DFT results

OFR2 predicts that In4Sb4Se3S [Cm] has a me* of 0.40 m_0.
r2SCAN gives FeBiO4 [Cmmm] a lattice parameter a of 6.630 angstrom, a lattice parameter b of 6.787 angstrom, a c of 3.228 angstrom, a mass density of 7.520 g/cc, an average distance from each atom to its closest neighbor of 2.030 angstrom and an average distance from Bi to its 6 nearest neighbors of 2.110 angstrom.
HSE06 predicts that Rh3ReAs4 [Pm] has a computed band gap Eg of 0.00 eV.
HSE06 predicts that a neutral Cr vacancy (14-fold site) in V4MoCr3 [Pmmm] (32-atom cell) has a density of electronic states g(E) within roughly 0.4 eV on either side of the Fermi level of 0.764 states/eV per atom.